First-principles data

crystal & method & remark & density [g/cm³] & Young's modulus [GPa] & mean coordination of the cations & mean bond length [Å] & formation energy [eV/atom] \\
\hline
Al$_{0.56}$Si$_{0.23}$Ca$_{0.21}$O$_{1.51}$ glass & r²SCAN+rVV10 & a learned potential made the glass & 2.811 & 94.4 & 4.61 & 1.924 & -3.20 \\